First-principles data

* thermal ALD cycle RuOF4 / purge / CH3OH / purge for Ru on Ru(0001), doses: 10 Pa for 2 s then 100 Pa for 10 s, with 5 s purges: a mean-field microkinetic model on rev-vdW-DF2 (worse than guessing on published processes) (remark: this model missed its lab check; whether it grows is reversed if a metal atom can join or leave the film with one halogen; no growth of Ru, with solid RuO2 favoured; that may be false, as this functional puts deposition too far uphill; the outcome rests on a by-product's vapour pressure, which is very unsure) net growth per cycle (GPC) of Ru at 100 °C 0.00 atoms/nm²